{"formula": "zinc blende indium phosphide", "case": "Si_P center, charge 0, spin 1/2, about Cs symmetry, nucleus: In with 3 P at 2.54 to 2.56 Å and 1 Si at 2.65 Å, 2.65 Å from the atom with the most spin", "xc": "r²SCAN on HSE06 geometries", "remark": "sensitive to the k-mesh", "net spin within the atom's Voronoi cell [electrons]": 0.064}
{"formula": "hexagonal La2O3", "sg": "P-3m1", "case": "Sc on La's site, charge -1, spin 1/2, about Cs symmetry, nucleus: La with 7 O at 2.32 to 2.75 Å, 3.98 Å from the atom with the most spin, mean of 2 alike", "xc": "PBEsol on HSE06 geometries", "remark": "the cell is far too small for this state", "net spin within the atom's Voronoi cell [electrons]": 0.008}